DFT results

transition-state theory on r2SCAN+rVV10 run on bare ruthenium(0001), reaction Ru(dmbd)(CO)3 → Ru(dmbd)(CO)2* + CO* (Ru(dmbd)(CO)3 = tricarbonyl(2,3-dimethylbutadiene)ruthenium) at a full inhibitor layer of trimethoxy(propyl)silane (bound by Si(nPr)(OMe)3 → SiC6H15O3* + ½ H2; 1.9 per nm²), less one molecule per cell,, 1.57 nm² supercell, gas pressure 10 Pa (remark: not checked against measurements; from a constrained structure, not a true saddle; with estimated vibrations) finished: log10 of net reaction events per site per second at 150 °C, disregarding competing reactions = 4.2, log10 of net reaction events per site per second at 250 °C, disregarding competing reactions = 4.1, log10 of net reaction events per site per second at 350 °C, disregarding competing reactions = 4.1
DFT-r2SCAN run on wurtzite-structure ZnO with 25% of its cation sites occupied by Be, unstressed, one Zn36Be12O48 SQS, uniform polarity inversion across the flat-layer hexagonal state (remark: not checked against measurements) finished: polarization reversal barrier = 180.2 meV per formula unit, ΔE between final and initial polarization states, E_final − E_initial, with dopants kept on their original sites = -3.0 meV per formula unit, spontaneous polarization P_s (half the switched charge along c) = 92.0 μC cm⁻²
ωB97M-V//PBE0-D3(BJ) run on the gas-phase reaction Ni(acnac)2 → Ni(acnac) + acnac, acnac: 4-methylamino-3-penten-2-onato (remark: not checked against measurements; a ground state's spin is unsure) finished: BDE at 298 K = 361.3 kJ/mol, ΔG_rxn at 298 K and 1 bar = 299 kJ/mol, ΔG_rxn at 500 K and 1 bar = 255 kJ/mol, ΔG_rxn at 700 K and 1 bar = 212 kJ/mol
DFT-r2SCAN run on amorphous InGaZnO4 (cooled at 3 K/ps), Zn atom (bonded to 4 O; 3.78 Å from the defect) at an O vacancy holding one H (charge -1; as H on metal; the missing O was bonded to 2 In and 1 Ga; nearest metals Ga at 1.5 Å, In at 1.8 Å, In at 2.3 Å, Zn at 3.1 Å and Zn at 3.2 Å) (remark: such values missed their lab check; a learned potential made the glass; it may ionize in a larger cell; metals trap two of the electrons, and in HSE06 such forms are almost never as stable as charge +1) finished: zinc-67 quadrupolar coupling C_Q = -11.6 MHz, EFG asymmetry parameter η = 0.55
detailed balance with unit sticking on RPBE//rev-vdW-DF2 run on TiF3 adsorbed on the N/Ti-terminated TiN(100) surface (remark: the same calculation in rev-vdW-DF2 missed its lab check on binding energies) finished: log10(k_d/s⁻¹) for desorption at 200 °C = 2.9, log10(k_d/s⁻¹) for desorption at 300 °C = 5.5, log10(k_d/s⁻¹) for desorption at 400 °C = 7.3
ωB97X-D3(BJ) run on gaseous V(NEtMe)4⁻, triplet, anion of: tetrakis(ethylmethylamido)vanadium finished: Hirshfeld charge of the vanadium atom = 0.40 e, Hirshfeld charge on each ethylmethylamido ligand = -0.35 e, Hirshfeld spin population on the V atom = 1.78, Hirshfeld spin population on each ethylmethylamido ligand = 0.06
transition-state theory on rev-vdW-DF2//r2SCAN+rVV10 run on OH-terminated amorphous Al2O3 (7.2 OH nm⁻²), (cyclopentadienyl)indium adsorbed, 1.11 nm² supercell, gas pressure 10 Pa (remark: not checked against measurements; one patch of a glass that a learned potential made; the adsorbed molecule has a nearly broken bond; the slab has a lower form) finished: base-10 logarithm of the equilibrium fractional coverage of the intact adsorbate at 250 °C, without reactions = -5.1
transition-state theory on ωB97M-V//r2SCAN+rVV10 run on OH-terminated amorphous HfO2 (6.7 OH nm⁻²), methoxo(methyl)bis(methylcyclopentadienyl)hafnium adsorbed on a full inhibitor layer of trimethoxy(propyl)silane (bound by Si(nPr)(OMe)3 + H* → SiC5H13O2* + CH4O; 2.5 per nm²), 1.19 nm² periodic slab model (remark: not checked against measurements; one patch of a glass that a learned potential made; with estimated vibrations) finished: Arrhenius desorption activation energy of the intact molecule at 250 °C = 0.87 eV, log10 of the first-order rate constant for molecular desorption in s⁻¹ at 150 °C = 8.4, log10 of the first-order rate constant for molecular desorption in s⁻¹ at 250 °C = 10.4, log10 of the first-order rate constant for molecular desorption in s⁻¹ at 350 °C = 11.7
r2SCAN+rVV10//rev-vdW-DF2 run on decomposition of chemisorbed or physisorbed N(CH3)3 to surface-bound CH3N(CH2)CH3 and H on Al/Co-terminated CoAl(110) (remark: the same calculation in rev-vdW-DF2 missed its lab check; the slab's lower magnetic state isn't used) finished: E_TS − E_IS, with the adsorbed reactant as initial state = 0.46 eV, transition-state level on the energy profile, with the gas-phase reactant as zero = -0.51 eV
rev-vdW-DF2 run on cleavage of fluorine from surface-bound SiF2I2, with SiFI2 and F both staying adsorbed, on tetragonal WSi2(112) terminated by silicon (remark: not checked against measurements; the surface itself rearranges) finished: reaction energy for separately adsorbed reactants and products = -1.44 eV
optB88-vdW//rev-vdW-DF2 run on reaction Mo((CH3)3CN)2(N(CH3)2)2* → Mo(CH3C(CH2)(CH3)N)((CH3)3CN)(N(CH3)2)2* + H* on Mo/N-terminated β-Mo2N(001) (remark: this method puts whole depositions too far uphill) finished: reaction energy for separately adsorbed reactants and products = -0.13 eV
r2SCAN+rVV10 run on bare molybdenum(110), reaction MoCp2H2 → MoH(C5H5)2* + H* (MoCp2H2 = bis(cyclopentadienyl)dihydridomolybdenum) at a full inhibitor layer of butanethiol (bound by BuSH → C4H9S* + ½ H2; 5.9 per nm²), less one molecule per cell,, 1.54 nm² periodic slab model (remark: not checked against measurements; from a constrained structure, not a true saddle; the inhibitors move aside, over an unknown barrier; the top may be a constrained point on the way into the layer) finished: apparent activation energy relative to the separated reactants = 0.65 eV, inhibitor-induced shift in transition-state energy (inhibited minus uninhibited surface, each at its best site) = 3.93 eV
LC-ωPBE-D3(BJ)/SMD//B3LYP-D4 run on the aqueous cleavage of the Si-O bond of Si(OH)3-OSiH3 (a cluster model of SiO2) by HF, no further explicit waters, etchant at 1 mol/L, associative path (remark: this method missed its lab check) finished: Gibbs free energy of activation ΔG‡ at 25 °C for the greatest climb from the reactants or any previously reached minimum = 97.9 kJ/mol, decadic logarithm of the Eyring–Polanyi rate per bond in s⁻¹ at 25 °C with etchant at 1 mol dm⁻³ = -4.4
ωB97M-V/SMD//B3LYP-D4 run on the transition state in the aqueous cleavage of the In-O bond of [In(OH)3-OSi(OH)3]⁻ (a cluster model of a silicate of In) by water, 3 further explicit waters, in pure water, hydrolysis; at this point: In-O breaks finished: WBI(In–O_leaving) = 0.06, central In atomic charge (IAO) = 1.58 e, partial charge on the leaving oxygen from intrinsic atomic orbital analysis = -0.93 e
transition-state theory on HSE06-D3(BJ)//r2SCAN+rVV10 run on amorphous SiO2 with 4.1 OH per nm², reaction O-H* + AsH3 → O-AsH2* + H2, 1.45 nm² cell, gas at 10 Pa (remark: r2SCAN+rVV10 missed its lab check on sticking probabilities; one patch of a glass that a learned potential made; the slab has a lower form; with estimated vibrations) finished: log10 of net reaction events per site per second at 150 °C, disregarding competing reactions = -26.4, log10 of net reaction events per site per second at 250 °C, disregarding competing reactions = -21.1, log10 of net reaction events per site per second at 350 °C, disregarding competing reactions = -17.4, log10 of net reaction events per site per second at 450 °C, disregarding competing reactions = -14.8
ωB97M-V//ωB97X-D3(BJ) run on gaseous MoCp(OH), name: (cyclopentadienyl)(hydroxo)molybdenum (remark: the singlet is spin-contaminated, so the true gap is probably about twice this) finished: singlet–triplet splitting ΔE_ST (singlet minus triplet, no ZPE) = 0.22 eV